First-principles data

| Formula | Symmetry | Case | measured | Method | Remark | Mean electron mass [electron masses] |
|---|---|---|---|---|---|---|
| ordered YTa0.5Nb0.5O4 | C2, #5 | [001] axis strained uniaxially by +0.75% | - | DFT-PBEsol | - | 3.48 |
| ordered Na0.5Li0.5S | P63/mmc, #194 | - | - | RPBE | doubtful: the differences between the cells may be largely numerical noise or rounding | 0.44 |
| PAsO4 | Pnma, #62 | -0.8% (001) biaxial strain | - | r2SCAN+rVV10 | doubtful | 1.20 |
| KAg2PS4 | I-42m, #121 | +1% (100) biaxial strain | - | DFT-PBEsol | - | 0.23 |
| GeSi3O8 | C2/m | +2% biaxial strain in the (100) plane | - | DFT-r2SCAN | - | 0.43 |
| Sn2SSe3 | P2/m | +2.4% biaxial strain in the (001) plane | - | r2SCAN+rVV10 | - | 0.30 |
| LiLaTi2O6 | I-42m, #121 | pressurized to 4.5 GPa | - | DFT-r2SCAN | doubtful | 0.78 |
| ordered BaHf0.5Zr0.5O3 | P4/mmm, #123 | pressurized to 1.5 GPa | - | DFT-PBEsol | - | 0.48 |
| ordered GaAs0.75P0.25 | Cm, #8 | -2% (001) biaxial strain | GaAs0.75P0.25 (alloy, F-43m): electron mass = 0.15 m_e (5.7e+18 carriers per cm³, 300 K, n-type, reflectivity and Faraday rotation) | PBE+D3+SOC | - | 0.15 |
| Mg2CdZn5O8 | Cm | +1% biaxial strain in the (001) plane | - | DFT-r2SCAN | - | 0.24 |
| TiSiC2 | P63mc, #186 | (0001)-plane biaxial strain: -3%, cell clamped out of plane | - | DFT-PBE | - | 0.32 |
| Sn3TiS4Se4 | P-3m1 | - | - | GLLB-SC | doubtful | 0.67 |
| ordered Sc0.6In0.4N | R-3m, #166 | [0001] axis strained uniaxially by -2.4% | - | DFT-PBEsol | - | 0.62 |
| Sr2TiSnO6 | I4/m, #87 | -1.2% (001) biaxial strain | - | DFT-PBE | - | 0.62 |
| InY3Al2N6 | P3m1 | - | - | DFT-PBE | - | 0.26 |
| PbCdTe2 | I4/mcm, #140 | - | - | DFT-PBE | doubtful: the gap is so narrow that the bands may be inverted | 0.10 |
| ordered NaBiS1.5Te0.5 | Cm, #8 | [100] axis strained uniaxially by +0.8% | - | PBEsol+D3 | - | 0.21 |
| BaSrPbZrO6 | F-43m | - | - | DFT-PBE | - | 0.36 |
| Ga2Al3As5 | R3m | - | - | r2SCAN+D3(BJ) | - | 0.11 |
| K2BiCPO7 | P21/m, #11 | +4.5% axial strain along [100] at fixed cross-section | - | DFT-PBEsol | - | 1.13 |
| TeSe2 | P43212 | -1% biaxial strain in the (110) plane | - | AM05 | - | 0.22 |
| ordered Mg2HfSi0.5Ge0.5N4 | P1, #1 | - | - | DFT-PBEsol | - | 0.32 |
| ordered Ge0.5Sn0.5O2 | P63mc, #186 | - | - | DFT-PBEsol | - | 0.29 |
| TiSi4C5 | P3m1 | - | - | GFN1-xTB (tight binding) | - | 2.24 |